Calculated properties

Within HISS, Cu2Ga2SeSTe2 (space group C2) is found to have an atomic volume of 24 A^3/atom.
Within OFR2, La2Ta3NbIr4 (space group C222) is found to have a density of states within about 0.4 eV of the Fermi energy of 0.612 states/eV per atom and an energy of mixing ΔE_mix (reference states: LaTa2Ir2 and LaNb2Ir2, both in space group I4/mmm) of 0.439 meV/atom.
Within GLLB-SC, MgZn2Se3 (space group P3m1) is found to have a m_e* of 0.15 m₀.
Within PBEsol, PtAg2In (space group I-4m2) (remark: doubtful: it relaxed to a cell whose proportions differ from the given one's by over 8%; without LO-TO splitting) is found to have a highest-frequency Γ mode without LO–TO splitting of 173 cm-1.
BaCaCu2P2 (space group P-3m1) was studied in LDA, where its density of states within about 0.2 eV of the Fermi energy equals 0.203 states/eV per atom.
Within r2SCAN, L12 VPd3 (under biaxial strain of +2.4% in the (111) plane, other dimensions fixed) (remark: not the ground state) is found to have a density of states within about 0.2 eV of the Fermi energy of 0.878 states/eV per atom, an average Fermi velocity of 3.046 10⁵ m/s, a spin polarisation near the Fermi level of 49.82 %, a maximum local spin moment of 1.956 μ_B, a strain energy of 19.53 meV/atom and an average in-plane stress (σ_xx + σ_yy)/2 (tensile > 0) of 8.180 GPa.
Within optPBE-vdW, RhCu2 (space group Fd-3m) is found to have an atomic volume of 13 A^3/atom.
CsErTe2 (space group R-3m) was studied in LDA (remark: not the ground state), where its net spin moment equals 0.7 μB/atom.